First-principles data

YScInN3 [Cm], +1.5% shear strain between [001] and [010] | LDA | electron band mass 0.35 m_0
Ga4Se3S [P3m1] | r2SCAN+D3(BJ) | electron band mass 0.20 m_0
Bi4S3Te3 [Cm], +2.4% biaxial strain in the (100) plane, other dimensions held | PBE+D3(BJ) | electron band mass 0.25 m_0
MgCdSnGeO6 [R3], -1.5% isotropic strain within the (0001) plane | optB88-vdW | electron band mass 0.25 m_0
LiAlSn2P4 [I-4] | PBE (remark: doubtful) | electron band mass 0.23 m_0
wurtz-stannite Li2CdSnS4, +3% (010) biaxial strain, out-of-plane dimension fixed | PBEsol | electron band mass 0.25 m_0
B-tantala, +1.5% isotropic strain within the (010) plane | r²SCAN (remark: doubtful) | electron band mass 2.16 m_0
zinc metasilicate (ZnSiO3) [R32], +3% strain applied along the [11-20] axis | PBEsol | electron band mass 0.31 m_0
BeCd2S2Se [P3m1] | PBEsol | electron band mass 0.13 m_0
wurtzite aluminium phosphide, -1.2% isotropic strain within the (11-20) plane | LDA | electron band mass 0.32 m_0
HfGeO4 [R-3m] | r²SCAN | electron band mass 0.41 m_0
InPO4 [Pnma] | LDA | electron band mass 0.41 m_0